First-principles data

Ta₀.₇₅Y₀.₂₅B₂ [P6/mmm], random substitutional alloy by DFT (r2SCAN) -> enthalpy of mixing -30.9 meV per atom, regular-solution interaction parameter -0.494 eV per shared site, crystal density 10.27 g cm⁻³, relative excess volume V^E/V_Vegard -1.4 %